Computed values

- NaSr$_2$InI$_6$ [R3, rhombohedral]: r²SCAN+rVV10 sodium electric field gradient (V$_{zz}$) 0.052 ×10²¹ V/m², η of the EFG at Na 0.00, abs(C$_Q$) for Na 0.130 MHz, highest zero-field quadrupole resonance frequency of the Na nuclei 0.065 MHz, indium electric field gradient (V$_{zz}$) 1.07 ×10²¹ V/m², η of the EFG at In 0.00
- YNiRhGe$_2$ [P4/nmm, tetragonal]: r²SCAN yttrium electric field gradient (V$_{zz}$) 0.19 ×10²¹ V/m², η of the EFG at Y 0.00, rhodium electric field gradient (V$_{zz}$) 1.57 ×10²¹ V/m², η of the EFG at Rh 0.00, nickel electric field gradient (V$_{zz}$) -1.45 ×10²¹ V/m², η of the EFG at Ni 0.00
- TlTaOI4 [C2]: r²SCAN+rVV10 thallium electric field gradient (V$_{zz}$) -2.89 ×10²¹ V/m², η of the EFG at Tl 0.69, tantalum electric field gradient (V$_{zz}$) -62.2 ×10²¹ V/m², η of the EFG at Ta 0.05, abs(C$_Q$) for Ta 4767 MHz, highest zero-field quadrupole resonance frequency of the Ta nuclei 1021 MHz
- CaRu$_2$Si$_2$ [I4/mmm, tetragonal]: r²SCAN calcium electric field gradient (V$_{zz}$) -3.70 ×10²¹ V/m², η of the EFG at Ca 0.00, abs(C$_Q$) for Ca 3.65 MHz, highest zero-field quadrupole resonance frequency of the Ca nuclei 0.782 MHz, ruthenium electric field gradient (V$_{zz}$) 9.64 ×10²¹ V/m², η of the EFG at Ru 0.00
- Hf$_4$PS$_5$ [C2/m, monoclinic]: r²SCAN phosphorus electric field gradient (V$_{zz}$) 0.35 ×10²¹ V/m², η of the EFG at P 0.13
- KHF [C2/m, monoclinic]: r²SCAN+rVV10 potassium electric field gradient (V$_{zz}$) 3.01 ×10²¹ V/m², η of the EFG at K 0.04, abs(C$_Q$) for K 4.39 MHz, highest zero-field quadrupole resonance frequency of the K nuclei 2.20 MHz, hydrogen electric field gradient (V$_{zz}$) 2.89 ×10²¹ V/m², η of the EFG at H 0.01
- ordered LaAuSn$_{0.5}$Si$_{0.5}$ [P3m1, trigonal]: r²SCAN tin electric field gradient (V$_{zz}$) -2.48 ×10²¹ V/m², η of the EFG at Sn 0.00, silicon electric field gradient (V$_{zz}$) -2.48 ×10²¹ V/m², η of the EFG at Si 0.00
- Zr$_2$Be$_2$Zn [Cmmm, orthorhombic]: r²SCAN zirconium electric field gradient (V$_{zz}$) -6.62 ×10²¹ V/m², η of the EFG at Zr 0.15, abs(C$_Q$) for Zr 28.2 MHz, highest zero-field quadrupole resonance frequency of the Zr nuclei 8.42 MHz, beryllium electric field gradient (V$_{zz}$) 0.32 ×10²¹ V/m², η of the EFG at Be 0.77
- KCdInCl$_4$ [P2$_1$/m, monoclinic]: r²SCAN+rVV10 indium electric field gradient (V$_{zz}$) 2.21 ×10²¹ V/m², η of the EFG at In 0.86, abs(C$_Q$) for In 41.2 MHz, highest zero-field quadrupole resonance frequency of the In nuclei 6.44 MHz
- Fr$_2$MnFe(CN)$_6$ [Fm$\bar{3}$m, cubic]: r²SCAN francium electric field gradient (V$_{zz}$) 0.00 ×10²¹ V/m², manganese electric field gradient (V$_{zz}$) 0.00 ×10²¹ V/m², iron electric field gradient (V$_{zz}$) 0.00 ×10²¹ V/m², carbon electric field gradient (V$_{zz}$) -6.20 ×10²¹ V/m², η of the EFG at C 0.00, nitrogen electric field gradient (V$_{zz}$) -5.72 ×10²¹ V/m²
- elpasolite Cs2NaLaF6: r²SCAN cesium electric field gradient (V$_{zz}$) 0.00 ×10²¹ V/m², sodium electric field gradient (V$_{zz}$) 0.00 ×10²¹ V/m², lanthanum electric field gradient (V$_{zz}$) 0.00 ×10²¹ V/m², fluorine electric field gradient (V$_{zz}$) -0.20 ×10²¹ V/m², η of the EFG at F 0.00
- La2FeN2 [I4/mmm]: r²SCAN nitrogen electric field gradient (V$_{zz}$) -0.56 ×10²¹ V/m², η of the EFG at N 0.00, abs(C$_Q$) for N 0.274 MHz, highest zero-field quadrupole resonance frequency of the N nuclei 0.206 MHz
- Na6HF5 [C2/m]: r²SCAN hydrogen electric field gradient (V$_{zz}$) 0.00 ×10²¹ V/m²
- CuPtTe$_4$ [P2/m, monoclinic]: r²SCAN+rVV10 copper electric field gradient (V$_{zz}$) 0.96 ×10²¹ V/m², η of the EFG at Cu 0.53, abs(C$_Q$) for Cu 5.13 MHz, highest zero-field quadrupole resonance frequency of the Cu nuclei 2.68 MHz
- Ca2Ir3Al9 [C2/c]: r²SCAN calcium electric field gradient (V$_{zz}$) -0.69 ×10²¹ V/m², η of the EFG at Ca 0.40, abs(C$_Q$) for Ca 0.682 MHz, highest zero-field quadrupole resonance frequency of the Ca nuclei 0.144 MHz
- Ba$_2$AgZn [Amm2, orthorhombic]: r²SCAN silver electric field gradient (V$_{zz}$) -8.56 ×10²¹ V/m², η of the EFG at Ag 0.62, zinc electric field gradient (V$_{zz}$) -3.49 ×10²¹ V/m², η of the EFG at Zn 0.70, abs(C$_Q$) for Zn 10.3 MHz, highest zero-field quadrupole resonance frequency of the Zn nuclei 2.86 MHz